Compound & Case & Functional & Remark & Result \\
\hline
the gas-phase ligand exchange Ir(acac)(cod) + AlI3 → Ir(cod)I + Al(acac)I2 & acac: acetylacetonate, cod: 1,5-cyclooctadiene & ωB97X-D3(BJ) & - & entropy change at 298 K and 1 bar from the separated reactants to the singlet activated complex of step 2 of 2 -206.0 J/(mol K); change in zero-point energy from the free reactants to the transition state of step 2 of 2 on the singlet surface 3.1 kJ mol⁻¹ \\
the gas-phase oxidative addition RhCp + H2S → RhHCp(SH) & - & ωB97X-D3(BJ) & - & transition-state entropy at 298 K and 1 bar (relative to the separated reactants, triplet path) -133.7 J/(mol K); zero-point contribution to the transition-state enthalpy (relative to the separated reactants, triplet path) 1.1 kJ/mol \\
the gas-phase ligand exchange RhCl3 + Ga(CH3)3 → Rh(CH3)Cl2 + Ga(CH3)2Cl & - & ωB97X-D3(BJ) & a ground state's spin is unsure & entropy change at 298 K and 1 bar from the separated reactants to the singlet activated complex of step 2 of 2 -195.0 J/(mol K); change in zero-point energy from the free reactants to the transition state of step 2 of 2 on the singlet surface 9.3 kJ mol⁻¹ \\
the gas-phase ligand exchange CrO2Cl2 + AlH(CH3)2 → CrH(O)2Cl + Al(CH3)2Cl & - & ωB97X-D3(BJ) & - & entropy change at 298 K and 1 bar from the separated reactants to the singlet activated complex of step 1 of 2 -168.9 J/(mol K); change in zero-point energy from the free reactants to the transition state of step 1 of 2 on the singlet surface 4.5 kJ mol⁻¹ \\
exchange reaction PtF$_{6}$(g) + SiH$_{2}$Cl$_{2}$(g) → PtClF$_{5}$(g) + SiH$_{2}$ClF(g) & - & ωB97X-D3(BJ) & - & transition-state entropy at 298 K and 1 bar relative to the separated reactants, triplet path, step 1 of 2 -143.6 J/(mol K); zero-point contribution to the transition-state enthalpy relative to the separated reactants, triplet path, step 1 of 2 1.6 kJ mol⁻¹ \\
exchange reaction Co(CH$_{2}$CHCH$_{2}$)(CO)$_{3}$(g) + AlI$_{3}$(g) → CoI(CO)$_{3}$(g) + Al(CH$_{2}$CHCH$_{2}$)I$_{2}$(g) & - & ωB97X-D3(BJ) & - & entropy change at 298 K and 1 bar from the separated reactants to the singlet activated complex of step 1 of 2 -197.2 J/(mol K); change in zero-point energy from the free reactants to the transition state of step 1 of 2 on the singlet surface 2.2 kJ mol⁻¹ \\
exchange reaction PtF$_{6}$(g) + SiCl$_{4}$(g) → PtClF$_{5}$(g) + SiCl$_{3}$F(g) & - & ωB97X-D3(BJ) & - & transition-state entropy at 298 K and 1 bar relative to the separated reactants, triplet path, step 2 of 2 -118.6 J/(mol K); zero-point contribution to the transition-state enthalpy relative to the separated reactants, triplet path, step 2 of 2 -1.6 kJ mol⁻¹ \\
gas-phase ligand exchange Ir(hfac)(CO)2 + Zn(C2H5)2 → Ir(C2H5)(CO)2 + Zn(C2H5)(hfac) & hfac: hexafluoroacetylacetonate & ωB97X-D3(BJ) & - & entropy of the singlet-path transition state relative to the isolated reactants at 298 K and 1 bar -188.9 J/(mol K); zero-point contribution to the transition-state enthalpy relative to the separated reactants, singlet path 0.7 kJ mol⁻¹ \\